Computed values

Formula & Symmetry & experimental value & Theory & Result \\
\hline
orthorhombic MoReFeB2 & Cmmm, No. 65 & - & DFT-PBE & largest atomic moment 1.73 μB; magnetisation 0.00 T; size of the spin polarisation at Fermi level 0.0 %; lead of parallel spins over the best other order -29 meV per magnetic atom \\
monoclinic K2Mn3S4 & C2/m, No. 12 & - & r2SCAN+rVV10 & largest atomic moment 4.00 μB; magnetisation 0.00 T; lead of parallel spins over the best other order -303 meV per magnetic atom \\
monoclinic Li4Ni3CoO8 & C2/m, No. 12 & - & DFT (r2SCAN) & largest atomic moment 1.15 μB; magnetisation 0.27 T; size of the spin polarisation at Fermi level 100 %; lead of parallel spins over the best other order 4 meV per magnetic atom \\
triclinic PbFe2O4 & P1, No. 1 & - & r2SCAN+U & largest atomic moment 3.69 μB; magnetisation 0.00 T; lead of parallel spins over the best other order -300 meV per magnetic atom \\
tetragonal MnFeSe2 & P-4m2, No. 115 & - & DFT (r2SCAN) & largest atomic moment 3.98 μB; magnetisation 0.00 T \\
monoclinic Pb2CuF6 & P21/c, No. 14 & - & r2SCAN+rVV10 & largest atomic moment 0.77 μB; magnetisation 0.10 T; lead of parallel spins over the best other order 0.0 meV per magnetic atom \\
cubic PaUIr2 & F-43m, No. 216 & - & DFT (r2SCAN) & largest atomic moment 1.01 μB; magnetisation 0.16 T; size of the spin polarisation at Fermi level 82 %; lead of parallel spins over the best other order 20 meV per magnetic atom \\
CoO & P42/mnm & CoO (NaCl type, Fm-3m): ordered moment = 3.8 μB (for Co, extrapolated to 0 K) & r2SCAN+U & largest atomic moment 2.45 μB; magnetisation 0.00 T; lead of parallel spins over the best other order -52.4 meV per magnetic atom \\